Calculated properties

the Bethe-Salpeter equation (on r2SCAN's bands) run on Be2Ga4Sn2SiO14 in P1, No. 1 finished: binding energy of the lowest singlet exciton by the Bethe-Salpeter equation = 0.317 eV, height of the first bright exciton above the lowest singlet = 0.000 meV, separation of the lowest singlet from the first that isn't dark = 0.000 meV, total oscillator strength of the first bright exciton = 0.15 per nm³, best-polarised oscillator strength of the first bright exciton = 0.4 per nm³
the Bethe-Salpeter equation (on r2SCAN's bands) run on ZnSe2O5 in Pbcn, No. 60 finished: binding energy of the lowest singlet exciton by the Bethe-Salpeter equation = 0.734 eV, height of the first bright exciton above the lowest singlet = 97 meV, separation of the lowest singlet from the first that isn't dark = 97 meV, total oscillator strength of the first bright exciton = 1.59 per nm³, best-polarised oscillator strength of the first bright exciton = 4.8 per nm³, height of the lowest singlet exciton above the lowest triplet = 351.6 meV
the Bethe-Salpeter equation (on r2SCAN's bands) run on In3Sn(PF6)3Cl2 in P1, No. 1, gap: G0W0 finished: binding energy of the lowest singlet exciton by the Bethe-Salpeter equation = 1.355 eV, height of the first bright exciton above the lowest singlet = 0.000 meV, separation of the lowest singlet from the first that isn't dark = 0.000 meV, total oscillator strength of the first bright exciton = 0.80 per nm³, best-polarised oscillator strength of the first bright exciton = 2.4 per nm³, height of the lowest singlet exciton above the lowest triplet = 1014.3 meV
the Bethe-Salpeter equation (on r2SCAN's bands) run on Rb3NaEr2(IO3)F9 in R3m, No. 160, gap: G0W0 finished: binding energy of the lowest singlet exciton by the Bethe-Salpeter equation = 2.306 eV, height of the first bright exciton above the lowest singlet = 0.000 meV, separation of the lowest singlet from the first that isn't dark = 0.000 meV, total oscillator strength of the first bright exciton = 0.77 per nm³, best-polarised oscillator strength of the first bright exciton = 1.2 per nm³, height of the lowest singlet exciton above the lowest triplet = 1038.8 meV
the Bethe-Salpeter equation (on r2SCAN's bands) run on K3SbS3 in P213, No. 198 finished: binding energy of the lowest singlet exciton by the Bethe-Salpeter equation = 1.143 eV, height of the lowest singlet exciton above the lowest triplet = 381.8 meV, best-polarised oscillator strength of the first bright exciton = 0.6 per nm³, total oscillator strength of the first bright exciton = 0.56 per nm³, separation of the lowest singlet from the first that isn't dark = 56 meV, height of the first bright exciton above the lowest singlet = 56 meV
the Bethe-Salpeter equation (on r2SCAN's bands) run on Ca2RuC18H18Br6 in P-3, No. 147 finished: binding energy of the lowest singlet exciton by the Bethe-Salpeter equation = 1.748 eV, height of the lowest singlet exciton above the lowest triplet = 492.8 meV
the Bethe-Salpeter equation (on r2SCAN's bands) run on Ti3GeO8 in P-4m2, No. 115, gap: G0W0 finished: binding energy of the lowest singlet exciton by the Bethe-Salpeter equation = 0.327 eV, height of the first bright exciton above the lowest singlet = 108 meV, separation of the lowest singlet from the first that isn't dark = 6 meV, total oscillator strength of the first bright exciton = 1.25 per nm³, best-polarised oscillator strength of the first bright exciton = 1.9 per nm³, height of the lowest singlet exciton above the lowest triplet = 27.0 meV
the Bethe-Salpeter equation (on r2SCAN's bands) run on CsMoOBr2F3 in C2/m, No. 12 finished: binding energy of the lowest singlet exciton by the Bethe-Salpeter equation = 2.222 eV, height of the first bright exciton above the lowest singlet = 533 meV, separation of the lowest singlet from the first that isn't dark = 533 meV, total oscillator strength of the first bright exciton = 0.47 per nm³, best-polarised oscillator strength of the first bright exciton = 1.4 per nm³, height of the lowest singlet exciton above the lowest triplet = 281.4 meV
the Bethe-Salpeter equation (on r2SCAN's bands) run on LiMg2RuH7 in P63/mmc, No. 194 finished: binding energy of the lowest singlet exciton by the Bethe-Salpeter equation = 0.895 eV, height of the first bright exciton above the lowest singlet = 681 meV, separation of the lowest singlet from the first that isn't dark = 681 meV, total oscillator strength of the first bright exciton = 0.39 per nm³, best-polarised oscillator strength of the first bright exciton = 0.6 per nm³, height of the lowest singlet exciton above the lowest triplet = 202.6 meV
the Bethe-Salpeter equation (on r2SCAN's bands) run on Ge2TeO6 in P-31m, No. 162, gap: G0W0 finished: binding energy of the lowest singlet exciton by the Bethe-Salpeter equation = 0.175 eV, height of the first bright exciton above the lowest singlet = 0.000 meV, separation of the lowest singlet from the first that isn't dark = 0.000 meV, total oscillator strength of the first bright exciton = 1.36 per nm³, best-polarised oscillator strength of the first bright exciton = 2.0 per nm³
the Bethe-Salpeter equation (on r2SCAN's bands) run on Sr2RuC18H18Cl6 in P-3, No. 147 finished: binding energy of the lowest singlet exciton by the Bethe-Salpeter equation = 2.398 eV, separation of the lowest singlet from the first that isn't dark = 2326 meV, height of the lowest singlet exciton above the lowest triplet = 526.2 meV
the Bethe-Salpeter equation (on r2SCAN's bands) run on xenotime YPO4 finished: binding energy of the lowest singlet exciton by the Bethe-Salpeter equation = 1.241 eV, height of the first bright exciton above the lowest singlet = 132 meV, separation of the lowest singlet from the first that isn't dark = 132 meV, total oscillator strength of the first bright exciton = 6.45 per nm³, best-polarised oscillator strength of the first bright exciton = 9.7 per nm³, height of the lowest singlet exciton above the lowest triplet = 121.2 meV
the Bethe-Salpeter equation (on r2SCAN's bands) run on ferroelectric NaNO2, gap: G0W0 finished: binding energy of the lowest singlet exciton by the Bethe-Salpeter equation = 4.425 eV, height of the first bright exciton above the lowest singlet = 2854 meV, separation of the lowest singlet from the first that isn't dark = 0.000 meV, total oscillator strength of the first bright exciton = 0.22 per nm³, best-polarised oscillator strength of the first bright exciton = 0.7 per nm³, height of the lowest singlet exciton above the lowest triplet = 1071.0 meV
the Bethe-Salpeter equation (on r2SCAN's bands) run on Na9RhSi6O18 in R3c, No. 161 finished: binding energy of the lowest singlet exciton by the Bethe-Salpeter equation = 3.453 eV, separation of the lowest singlet from the first that isn't dark = 2801 meV, height of the lowest singlet exciton above the lowest triplet = 547.1 meV
the Bethe-Salpeter equation (on r2SCAN's bands) run on Ba3GeO4 in Pmn21, No. 31 finished: binding energy of the lowest singlet exciton by the Bethe-Salpeter equation = 0.608 eV, height of the lowest singlet exciton above the lowest triplet = 770.2 meV, best-polarised oscillator strength of the first bright exciton = 9.4 per nm³, total oscillator strength of the first bright exciton = 3.14 per nm³, separation of the lowest singlet from the first that isn't dark = 0.000 meV, height of the first bright exciton above the lowest singlet = 0.000 meV
the Bethe-Salpeter equation (on r2SCAN's bands) run on Ba5PrCoHf5O18 in R3, No. 146 finished: binding energy of the lowest singlet exciton by the Bethe-Salpeter equation = 2.414 eV, separation of the lowest singlet from the first that isn't dark = 1870 meV, height of the lowest singlet exciton above the lowest triplet = 676.7 meV
the Bethe-Salpeter equation (on r2SCAN's bands) run on Sr2RuC18H18Br6 in P-1 finished: binding energy of the lowest singlet exciton by the Bethe-Salpeter equation = 1.990 eV, height of the lowest singlet exciton above the lowest triplet = 481.6 meV, separation of the lowest singlet from the first that isn't dark = 1847 meV
the Bethe-Salpeter equation (on r2SCAN's bands) run on B2O3NH3 in P21, No. 4 finished: binding energy of the lowest singlet exciton by the Bethe-Salpeter equation = 1.906 eV, height of the lowest singlet exciton above the lowest triplet = 458.2 meV, best-polarised oscillator strength of the first bright exciton = 21.0 per nm³, total oscillator strength of the first bright exciton = 6.99 per nm³, separation of the lowest singlet from the first that isn't dark = 0.000 meV, height of the first bright exciton above the lowest singlet = 0.000 meV
the Bethe-Salpeter equation (on r2SCAN's bands) run on LiSbO2 in P21/c, No. 14, gap: G0W0 finished: binding energy of the lowest singlet exciton by the Bethe-Salpeter equation = 0.797 eV, height of the first bright exciton above the lowest singlet = 0.000 meV, separation of the lowest singlet from the first that isn't dark = 0.000 meV, total oscillator strength of the first bright exciton = 3.12 per nm³, best-polarised oscillator strength of the first bright exciton = 9.3 per nm³, height of the lowest singlet exciton above the lowest triplet = 569.0 meV
the Bethe-Salpeter equation (on r2SCAN's bands) run on TiOBr2 in Imm2, No. 44 finished: binding energy of the lowest singlet exciton by the Bethe-Salpeter equation = 0.645 eV, height of the lowest singlet exciton above the lowest triplet = 38.4 meV, best-polarised oscillator strength of the first bright exciton = 0.3 per nm³, total oscillator strength of the first bright exciton = 0.11 per nm³, separation of the lowest singlet from the first that isn't dark = 295 meV, height of the first bright exciton above the lowest singlet = 295 meV
the Bethe-Salpeter equation (on r2SCAN's bands) run on TiGeO4 in P21212, No. 18 finished: binding energy of the lowest singlet exciton by the Bethe-Salpeter equation = 0.476 eV, height of the first bright exciton above the lowest singlet = 53 meV, separation of the lowest singlet from the first that isn't dark = 8 meV, total oscillator strength of the first bright exciton = 0.17 per nm³, best-polarised oscillator strength of the first bright exciton = 0.5 per nm³, height of the lowest singlet exciton above the lowest triplet = 44.8 meV
the Bethe-Salpeter equation (on r2SCAN's bands) run on Zr3SnO8 in Pmmm, No. 47 finished: binding energy of the lowest singlet exciton by the Bethe-Salpeter equation = 0.303 eV, separation of the lowest singlet from the first that isn't dark = 298 meV
the Bethe-Salpeter equation (on r2SCAN's bands) run on Ba4YBi2NbO12 in P2/m, No. 10, gap: G0W0 finished: binding energy of the lowest singlet exciton by the Bethe-Salpeter equation = 0.406 eV, separation of the first bright exciton from the lowest singlet = 0.000 meV, separation of the lowest singlet from the first that isn't dark = 0.000 meV, total oscillator strength of the first bright exciton = 1.39 per nm³, best-polarised oscillator strength of the first bright exciton = 4.2 per nm³, height of the lowest singlet exciton above the lowest triplet = 88.8 meV
the Bethe-Salpeter equation (on r2SCAN's bands) run on Rb6PtGe2S8 in P-1, No. 2 finished: binding energy of the lowest singlet exciton by the Bethe-Salpeter equation = 1.471 eV, height of the first bright exciton above the lowest singlet = 1381 meV, separation of the lowest singlet from the first that isn't dark = 967 meV, total oscillator strength of the first bright exciton = 0.11 per nm³, best-polarised oscillator strength of the first bright exciton = 0.3 per nm³, height of the lowest singlet exciton above the lowest triplet = 407.4 meV